Simulation summary

(101) face of alpha-cristobalite SiO2 carrying 4.9 hydroxyls per square nanometre as single silanols, C atom (in C12H16HfN; bonded to H, 2 C and Hf; one of 8 alike) of the adsorbed product of the step O-Hf(MeCp)2(OMe)* + NH3 → O-Hf(MeCp)2(NH2)* + MeOH (earlier: Hf(MeCp)2Me(OMe) binds at O-H and loses Me as CH4), coverage 0.61 per nm²
functional: r²SCAN ΔSCF on r²SCAN+rVV10 geometries
remark: not checked against measurements; the product may have lower forms
core-level C 1s binding-energy shift (relative to C bonded to H, 2 C and Hf in gaseous Hf(MeCp)2Me(OMe), a mean over 4 such atoms): 0.37 eV
initial-state part of the C 1s shift (relative to C bonded to H, 2 C and Hf in gaseous Hf(MeCp)2Me(OMe), a mean over 4 such atoms): 0.89 eV
final-state (screening) part of the C 1s shift (relative to C bonded to H, 2 C and Hf in gaseous Hf(MeCp)2Me(OMe), a mean over 4 such atoms): -0.52 eV

hydroxylated (0001) surface of α-Al2O3 with a bridging OH density of 15.3 nm⁻², C atom (in C10H14IrO4; bonded to H and 2 C; C-C 1.40 Å) of the adsorbed product of the step O-H* + Ir(acac)3 → O-Ir(acac)2* + Hacac, coverage 0.73 per nm²
functional: PBEsol ΔSCF on r²SCAN+rVV10 geometries
remark: not checked against measurements; the product may have lower forms
core-level C 1s binding-energy shift (relative to C bonded to H and 2 C in gaseous Ir(acac)3): -0.89 eV

pristine monoclinic HfO2(-111), C atom (in C12H10Co2O6; bonded to 3 C and Co) of reacted dicobalt hexacarbonyl tert-butylacetylene (rearranged), coverage 0.76 per nm²
functional: HSE06 ΔSCF on r²SCAN+rVV10 geometries
remark: not checked against measurements; other products may be lower; less sure, as electrons probably drifted into a level that the hole pulls down
core-level C 1s binding-energy shift (relative to C bonded to 2 C and 2 Co in gaseous CCTBA): 0.17 eV

bare Ru(0001) slab, C atom (bonded to O and Cr, and to 3 Ru of the surface; one of 3 alike) of intact adsorbed Cr(CO)6, coverage 0.99 per nm²
functional: RPBE ΔSCF on r²SCAN+rVV10 geometries
remark: not checked against measurements; at best metastable, as a reacted form is lower
C 1s BE shift (adsorbate-free surface WF added, ref. C bound to O and Cr in Cr(CO)6 gas): -3.11 eV

bare Mo(110) slab, C atom (bonded to H and 2 C, and to 2 Mo of the surface) of intact adsorbed Mo(C6H6)2, coverage 0.89 per nm²
functional: PBEsol ΔSCF on r²SCAN+rVV10 geometries
remark: not checked against measurements; partly dissociated, with a bond stretched by over 18%
core-level C 1s binding-energy shift (relative to C bonded to H, 2 C and Mo in gaseous Mo(C6H6)2, after adding the adsorbate-free surface's work function): -0.66 eV

Si(100)-2×1 surface saturated with H–Si–Si–OH dimers, all oriented the same way within a row, C atom (in a molecule with no bond to the surface; bonded to 3 H and N; one of 2 alike) of intact adsorbed HNMe2, coverage 0.85 per nm²
functional: HSE06 ΔSCF on r²SCAN+rVV10 geometries
remark: not checked against measurements; the surface is metastable, as it has a lower form
core-level C 1s binding-energy shift relative to C bonded to 3 H and N in gaseous HNMe2: -0.96 eV